DFT results

[CCSD(T)//ωB97X-D3(BJ)] gaseous AlF3, name: aluminium trifluoride: IP_vert = 15.48 eV, adiabatic IP = 14.57 eV
[one-shot HSE06 on r²SCAN+rVV10 orbitals and geometries] freestanding (110)-oriented monoclinic Hf0.5Zr0.5O2 (P21/c) thin film with a thickness of 8 cation layers, layered Hf/Zr ordering, 5 adsorbed H2O per face, 38 Å² surface cell (remark: not checked against measurements; some molecules are loosely bound and turn easily; sensitive to the arrangement of H; the k-mesh can miss a band edge): ionization energy of the surface with the higher vacuum level = 7.61 eV, ionization potential (IP) at the face with the lower vacuum level = 7.37 eV, EA (higher-vacuum-level surface) = 1.91 eV, electron affinity of the surface with the lower vacuum level = 1.67 eV, theoretical bandgap (counting any surface states) = 5.70 eV